DFT results

A calcium dopant on an aluminum site in alpha-aluminum oxide in R-3c, no. 167 (charge +2, spin 3/2, about C3 symmetry, nucleus: Al with 6 O at 1.82 to 1.99 Å, 3.25 Å from the atom with the most spin, mean of 3 alike) was studied in PBEsol on HSE06 geometries (remark: the ground state is unsure; the isotropic part lacks core polarization), where its isotropic component of the aluminum-27 hyperfine interaction equals -3.49 MHz and its axial part b of the aluminum-27 hyperfine interaction (A∥ = A$_{iso}$ + 2b) equals 0.22 MHz.
Al on Zr's site next to F on O's site in HfZrO4 in Pc (polar orthorhombic phase, Hf and Zr in alternate (001) planes, charge +1, spin 1/2, on the O site with 2 Hf and 1 Zr at a mean 2.11 Å, about C1 symmetry, nucleus: Al with 5 O at 1.87 to 1.97 Å, part of the defect, 1.89 Å from the atom with the most spin) was studied in DD-PBE0 on HSE06 geometries (remark: a lower, rearranged state exists; the isotropic part lacks core polarization), where its isotropic component of the aluminum-27 hyperfine interaction equals -32.6 MHz and its axial part b of the aluminum-27 hyperfine interaction (A∥ = A$_{iso}$ + 2b) equals 0.83 MHz.